Simulation summary

HISS predicts that C on Hf's site near the interface of monoclinic HfO2(001) on amorphous SiO2 (0.4 Å into the monoclinic HfO2 from interface 2, at a site bonded to 7 O) (remark: one site in one model; includes a wider rearrangement of the stack; its depth differs with its charge; the same calculation in HSE06 missed its lab check) has an E(0/-2) − E_v, m-HfO2 of 5.23 eV.